{"formula": "As3PTe6", "sg": "Pm", "xc": "BEEF-vdW", "volume [Å³ per atom]": 30.5}
{"formula": "BaSrW2O8", "sg": "I-4", "xc": "r2SCAN meta-GGA", "remark": "doubtful", "electron effective mass [mₑ]": 1.99}
{"formula": "orthorhombic AuPd2Zr", "sg": "Fmmm, #69", "xc": "DFT (PBEsol)", "density of states within about 0.4 eV of the Fermi energy [states/eV per atom]": 0.329}
{"formula": "trigonal MoHfS3Te", "sg": "P3m1, #156", "case": "at 4 GPa", "xc": "r²SCAN+D3(BJ)+SOC", "density of states within about 0.2 eV of the Fermi energy [states/eV per atom]": 0.543}